CrNaSeS (R3m) / r²SCAN / averaged Na self-IFC 37 N/m / averaged Cr self-IFC 168 N/m / averaged Se self-IFC 121 N/m / averaged S self-IFC 117 N/m
praseodymium ruthenium silicide (PrRuSi₂) (P2₁/m) / r²SCAN / averaged Pr self-IFC 125 N/m / averaged Ru self-IFC 246 N/m / averaged Si self-IFC 161 N/m
cadmium zinc selenide (Cd₂ZnSe₃) (Imm2) / r2SCAN+rVV10 / averaged Cd self-IFC 92 N/m / averaged Zn self-IFC 94 N/m / averaged Se self-IFC 126 N/m
C₁₄H₁₀Li₂O₆ (P2₁/c) / r2SCAN+rVV10 / averaged Li self-IFC 90 N/m / averaged H self-IFC 239 N/m / averaged C self-IFC 772 N/m / averaged O self-IFC 449 N/m
InGaIrO6 (P-31c) / r²SCAN / averaged In self-IFC 192 N/m / averaged Ga self-IFC 257 N/m / averaged Ir self-IFC 767 N/m / averaged O self-IFC 233 N/m
TaSmNaKO₅ (P4/nmm) / r²SCAN / averaged K self-IFC 32 N/m / averaged Na self-IFC 81 N/m / averaged Sm self-IFC 190 N/m / averaged Ta self-IFC 699 N/m / averaged O self-IFC 207 N/m
barium neodymium ruthenium oxide (Ba₃NdRu₂O₉) (P6₃/m) / r²SCAN / averaged Ba self-IFC 73 N/m / averaged Nd self-IFC 248 N/m / averaged Ru self-IFC 560 N/m / averaged O self-IFC 165 N/m
intermetallic TaMnFeSn (F4̄3m) / r²SCAN / averaged Ta self-IFC 166 N/m / averaged Mn self-IFC 151 N/m / averaged Fe self-IFC 126 N/m / averaged Sn self-IFC 179 N/m
sodium zinc tin sulfide (Na₂ZnSn₂S₆) (Fdd2) / r2SCAN+rVV10 / averaged Na self-IFC 29 N/m / averaged Zn self-IFC 110 N/m / averaged Sn self-IFC 243 N/m / averaged S self-IFC 126 N/m
aluminum chromium sulfide (Al₂CrS₄) (P1̄) / r²SCAN / averaged Al self-IFC 141 N/m / averaged Cr self-IFC 104 N/m / averaged S self-IFC 146 N/m
nickel cobalt sulfide (NiCo₅S₈) (F4̄3m) / r²SCAN / averaged Ni self-IFC 142 N/m / averaged Co self-IFC 210 N/m / averaged S self-IFC 177 N/m
intermetallic ScSn₂ (I4₁/amd) / r²SCAN / averaged Sc self-IFC 81 N/m / averaged Sn self-IFC 88 N/m
Bi(SeO3)Cl (Pnma) / r²SCAN / averaged Bi self-IFC 155 N/m / averaged Se self-IFC 510 N/m / averaged Cl self-IFC 43 N/m / averaged O self-IFC 214 N/m
sodium sulfhydrate (P2₁/m) / r²SCAN / averaged Na self-IFC 29 N/m / averaged H self-IFC 141 N/m / averaged S self-IFC 171 N/m
BaLaAuSe2S (Cmcm) / r2SCAN+rVV10 / averaged Ba self-IFC 60 N/m / averaged La self-IFC 119 N/m / averaged Au self-IFC 42 N/m / averaged Se self-IFC 83 N/m / averaged S self-IFC 93 N/m
caesium tetrachloropalladate(II) (P4/mmm) / r2SCAN+rVV10 / averaged Cs self-IFC 32 N/m / averaged Pd self-IFC 221 N/m / averaged Cl self-IFC 75 N/m
SmKP₂S₆ (P2₁) / r²SCAN / averaged K self-IFC 25 N/m / averaged Sm self-IFC 117 N/m / averaged P self-IFC 391 N/m / averaged S self-IFC 150 N/m
titanium tantalum vanadium oxide (TiTaV₂O₆) (P1) / r2SCAN+U / averaged Ti self-IFC 246 N/m / averaged Ta self-IFC 434 N/m / averaged V self-IFC 234 N/m / averaged O self-IFC 204 N/m
BaSr3Sn2 (Pmc21) / r²SCAN / averaged Ba self-IFC 41 N/m / averaged Sr self-IFC 50 N/m / averaged Sn self-IFC 56 N/m
cesium heptafluorotungstate(VI) (Pa3̄) / r²SCAN / averaged Cs self-IFC 32 N/m / averaged W self-IFC 947 N/m / averaged F self-IFC 178 N/m
Hf4C3 (R-3m) / r²SCAN / averaged Hf self-IFC 261 N/m / averaged C self-IFC 229 N/m
YI3 (R-3) / r2SCAN+rVV10 / averaged Y self-IFC 114 N/m / averaged I self-IFC 56 N/m
NaZr2(AsO4)3 (R-3c) / r²SCAN / averaged Na self-IFC 33 N/m / averaged Zr self-IFC 380 N/m / averaged As self-IFC 817 N/m / averaged O self-IFC 278 N/m
barium rhodium molybdenum oxide (Ba₃Rh₂MoO₉) (P6₃/mmc) / r²SCAN / averaged Ba self-IFC 91 N/m / averaged Rh self-IFC 483 N/m / averaged Mo self-IFC 557 N/m / averaged O self-IFC 195 N/m
magnesium nickel oxide (Mg₃NiO₄) (Pm3̄m) / r2SCAN+U / averaged Mg self-IFC 188 N/m / averaged Ni self-IFC 209 N/m / averaged O self-IFC 194 N/m
corundum-type Nb₂Co₄O₉ / r2SCAN+U / averaged Co self-IFC 161 N/m / averaged Nb self-IFC 474 N/m / averaged O self-IFC 197 N/m
intermetallic MoAl₅ (P6₃22) / r²SCAN / averaged Mo self-IFC 221 N/m / averaged Al self-IFC 131 N/m
RbCdCl3 (Pnma) / r2SCAN+rVV10 / averaged Rb self-IFC 34 N/m / averaged Cd self-IFC 90 N/m / averaged Cl self-IFC 57 N/m
bismuth sulphide (R3̄c) / r2SCAN+rVV10 / averaged Bi self-IFC 86 N/m / averaged S self-IFC 73 N/m
intermetallic BaPt (P6₃/mmc) / r²SCAN / averaged Ba self-IFC 59 N/m / averaged Pt self-IFC 76 N/m
Ag2AlBSe4 (I-4) / r²SCAN / averaged Ag self-IFC 47 N/m / averaged Al self-IFC 166 N/m / averaged B self-IFC 177 N/m / averaged Se self-IFC 155 N/m
manganese aluminum chromium selenide (Mn₂AlCr₃Se₈) (R3̄m) / r²SCAN / averaged Mn self-IFC 104 N/m / averaged Al self-IFC 112 N/m / averaged Cr self-IFC 167 N/m / averaged Se self-IFC 128 N/m